Calculated properties

We ran LDA on Cd1 S3 Zn2 (space group R3m) and found that its theoretical largest gap near E_F is 1.250 eV and its theoretical E_gap (HOMO-LUMO) is 1.250 eV.
When a (010) slab of Ir1 Ti4 Zr1 (space group C2/m) (9.0 Å thick layer) is calculated with LDA (remark: doubtful: it includes the strain energy of another functional's geometry), the γ_surf is 2.0 J m⁻².
We ran PBEsol on a neutral Al interstitial in InGaAl2P4 (space group Pmm2) (64-atom cell, from the pure elements) (remark: doubtful) and found that its formation energy E_f is 2.5 eV.
When a Rh_Ir center in Ir1 Pt3 (space group Pm-3m) (1 out of 8) is calculated with HSE06 (remark: doubtful: it includes the strain energy of another functional's geometry), the substitution energy E_sub is -0.4 eV.
We ran HISS+SOC on ordered In0.75Ga0.25As (space group Amm2) and found that its V/N is 28 Å³/atom.
We ran PBEsol on a Hf_Zn (q = 0) center in Hf1 N2 Zn1 (space group I-42d) (32-atom supercell) (remark: doubtful: the moment doesn't fit the electron count, so bands are partly filled on this k-mesh) and found that its M_tot per cell is 1.053 μ_B and its maximum local spin moment is 0.069 μ_B.
We ran r2SCAN+rVV10 on a (100) slab of Ga1 In1 O6 W1 (space group P-421m) (4.7 Å thick layer) and found that its γ_surf is 1.3 J m⁻².
We ran r2SCAN on a Zn_Pt center in Pd1 Pt2 Ti2 (space group P4/mbm) (1 out of 12) and found that its density of electronic states g(E) within roughly 0.4 eV on either side of the Fermi level is 0.630 states/eV per atom.